{"compound": "Mn-for-Al substitution at the Σ9 (221)[1-10] STGB of CsCl-type RuAl", "system": "solute concentration at the boundary of 1 atom/0.80 nm²", "method": "DFT (PBEsol)", "remark": "not checked against measurements; the fracture surfaces are metastable", "Δ(2γ_int) per solute atom in the Rice-Wang model, solute at its most stable site on either fracture surface (negative = embrittling) [eV]": -0.07}